DFT results

| crystal | space group | case | functional | remark | formation energy [eV] |
|---|---|---|---|---|---|
| trigonal Bi₂Sb₄SeTe₈ | P3m1, no. 156 | neutral Bi antisite on the Sb site (site 2 of 4), relative to the pure elements, supercell of 45 atoms | r2SCAN+D4 | doubtful: it includes the strain energy of another functional's geometry | -0.45 |
| tetragonal B₄PAsSb₂ | I-42m, no. 121 | neutral Sb antisite on the As site, relative to the pure elements, supercell of 32 atoms | DFT-HSE06 | doubtful: it includes the strain energy of another functional's geometry | 0.62 |
| tetragonal ordered PbSe₀.₃₇₅Te₀.₆₂₅ | P-4m2, no. 115 | neutral interstitial Te, relative to the pure elements, supercell of 32 atoms | r2SCAN+rVV10 | - | 1.84 |
| Li2SrAsH | Cmcm | neutral Sr vacancy, 40-atom cell, from the pure elements | MS-B86bl | doubtful: it includes the strain energy of another functional's geometry | 3.37 |
| TaNiP | Pnma | neutral Ta vacancy, 24-atom cell, from the pure elements | DFT-PBEsol | - | 1.60 |
| orthorhombic Ge₂Si₃C₃ | Amm2, no. 38 | neutral missing C atom (site 1 of 2), relative to the pure elements, supercell of 32 atoms | PET-OMat-S (machine-learned potential) | - | -0.91 |
| Sr2Rh5Zn5 | Pmmm | neutral Ar interstitial, 24-atom cell, from the pure elements | DFT-HSE06 | doubtful: it includes the strain energy of another functional's geometry | 4.35 |
| Zn3Ga2Si3N8 | Cmm2 | neutral N vacancy (next to 1 Ga, 1 Si and 2 Zn), 32-atom cell, from the pure elements | DFT-PBEsol | - | 2.91 |
| monoclinic La₂RhPdGe₄ | Pm, no. 6 | neutral missing Ge atom (site 2 of 4), relative to the pure elements, supercell of 32 atoms | DFT-HSE06 | doubtful: it includes the strain energy of another functional's geometry | 1.98 |
| tetragonal ordered Sc₀.₃₇₅Ga₀.₃₇₅Al₀.₂₅N | P-4, no. 81 | neutral missing N atom (next to 1 Al, 2 Ga and 1 Sc), relative to the pure elements, supercell of 32 atoms | DFT-PBEsol | - | 3.66 |
| rhombohedral Pb₂SnBr₆ | R-3m, no. 166 | neutral missing Sn atom, relative to the pure elements, supercell of 36 atoms | rVV10 | - | 2.48 |
| orthorhombic CsB₃H₈ | Cmcm, no. 63 | neutral missing H atom (site 2 of 3), relative to the pure elements, supercell of 72 atoms | r2SCAN+rVV10 | doubtful: it includes the strain energy of another functional's geometry | 1.32 |